Calculated properties

* gas-phase ion-pair formation e⁻ + Hdmae → NMe2⁺ (rearranged) + CH2CH2OH⁻ + e⁻, parent molecule: 2-dimethylaminoethanol: PBE0-D3(BJ)//ωB97X-D3(BJ) (remark: not checked against measurements) thermochemical threshold at 0 K 8.63 eV
* alpha-quartz silicon(IV) oxide [P3221], S-As pair (S_O–As_Si), charge 0, spin 1/2, about C1 symmetry, nucleus: Si with 4 O at 1.61 to 1.62 Å, 3.96 Å from the atom with the most spin: DD-PBE0 on HSE06 geometries Voronoi spin population of the atom 0.002 electrons
* extra Be atom in fluorosilicate glass (SiOF) with 7% F, charge q = +1, EF − E_VBM = Eg/2, mean of the per-cell minimum-energy sites: PBEsol on r2SCAN geometries (remark: not checked against measurements; the glass is a bond-switching model) formation energy in the Be-rich limit (bulk Be reference) 1.89 eV, dissolution energy with respect to a free Be atom -2.10 eV
* bare monoclinic HfO2(001), ordered monolayer of the phosphonic acid C6H6F9O3P (R-PO(OH)2 → RPO3H* + H*, R = 1H,1H,2H,2H-perfluorohexyl, H* on a surface anion): r2SCAN+rVV10 on rev-vdW-DF2 geometries (remark: not checked against measurements; the surface may rebuild to a lower form; a small difference, which magnifies errors; at one density or more, protons moved, so the layer isn't quite the equation's product; at one density or more, includes a rearrangement of the surface) energy change per molecule added on taking the packing density from 1.90 to 2.53 per nm² (negative if energy is released) -3.2 eV, energy change per molecule added on taking the packing density from 2.53 to 3.79 per nm² (negative if energy is released) -3.5 eV
* substitutional H at the W site 3.1 Å below the Si-terminated (112) surface of tetragonal WSi2, H relaxed to one side of the vacancy, including the energy of vacancy formation: rev-vdW-DF2 (remark: this method missed its lab check on pure metals) ΔE_sub for H replacing W, gas-phase ½ H2 and solid W references 2.77 eV, seg. energy (ref. like site at depth 5.1 Å, negative favors this site) -0.50 eV
* one He atom on free-standing monolayer 1H-MoS2 with a vacancy of one Mo and three of its S neighbours (cut from the upper face): rev-vdW-DF2 on r2SCAN+rVV10 geometries (remark: r2SCAN+rVV10 missed its lab check on the few such cases measured; the defect has reconstructed, with an atom moved to another site; partly strain, at r2SCAN+rVV10's lattice constant) energy at the translocation transition state relative to the isolated gas species and membrane 1.92 eV, upper-side well-to-transition-state barrier for passage through the sheet 1.94 eV
* gas-phase reaction W(CO)5(PH3) → W(CO)4(PH3) + CO: a collision-limit estimate on r2SCAN-D4//PBE0-D3(BJ) (remark: not checked against measurements) maximum possible log10 k∞ at 200 °C, k∞ in s⁻¹ -4.1, maximum possible log10 k∞ at 300 °C, k∞ in s⁻¹ -0.2, maximum possible log10 k∞ at 400 °C, k∞ in s⁻¹ 2.6
* (100) slab of the tetragonal P42/nmc polymorph of HfO2 between short-circuited Ir(110) capacitor plates, thickness 8 cation planes, lattice fixed to that of the polar phase, pseudocubic notation, in-plane fourfold axis along the long axis of the polar phase, fcc Ir electrodes matched to the film, abrupt single-domain: PBEsol on r2SCAN+rVV10 geometries (remark: not checked against measurements) total energy of the capacitor minus that of its polar-film counterpart 68 meV per formula unit, energy relative to the polar capacitor attributable to the two interfaces plus the field -0.14 J/m^2
* Si–C bond cleavage by HF in the low-k organosilicate cluster model Si(CH3)(OH)2-CH3 in aqueous solution, dissociative reaction path, 1 M etchant, 3 added explicit waters: DLPNO-CCSD(T)/CBS//B3LYP-D4 plus ωB97M-V/SMD solvation (remark: this method missed its lab check; no saddle was found, so a constrained structure stands in for it) G_rel of TS2 (Si–F forming, 2 × H transfer, 25 °C, zero at isolated reactants) 126.2 kJ/mol
* product complex of the gas-phase protonolysis RhF6 + (CH3)3CNH2 → Rh((CH3)3CNH)F5 + HF, spin multiplicity 4: PW6B95-D3(BJ)//ωB97X-D3(BJ) (remark: not checked against measurements) relative enthalpy at 298 K (vs. separated reactants) -258.7 kJ/mol
* reaction AlH3(N(CH3)3)* → AlH2(N(CH3)3)* + H* on Al/Rh-terminated RhAl(110) precovered with 11.9 F per nm², simulation cell of 1.01 nm² in the surface plane: harmonic transition-state theory on optB88-vdW//rev-vdW-DF2 (remark: the same calculation in rev-vdW-DF2 missed its lab check on clean surfaces' barriers; the surface itself rearranges; the layer rearranges into a lower form than its reference; an adsorbed state may be short-lived; it may split as it lands; the layer has a lower arrangement that the search missed; the saddle has no imaginary mode on a rigid slab; counts from the reactant's rearranged layer; may include a further rebuilding of the surface; the saddle is mainly another motion than the bond's breaking; may be too fast, as any rise to the separated fragments isn't counted) log10(k1/s⁻¹), forward step, T = 200 °C 9.5, log10(k1/s⁻¹), forward step, T = 300 °C 10.0, log10(k1/s⁻¹), forward step, T = 400 °C 10.4
* reaction Zr(CH3O)(MeCp)(CH3)* → Zr(MeCp)(CH3)* + CH3O* on Si-terminated ZrSi2(021) (axes c < a < b): rev-vdW-DF2 Zr-O bond length in the transition state (breaking bond) 2.81 angstrom, imaginary frequency of the transition state (magnitude, rigid slab) 68 cm⁻¹, net adsorbate charge at the transition state from Bader analysis -0.16 e, ΔE_ZPE‡ for the forward reaction -0.01 eV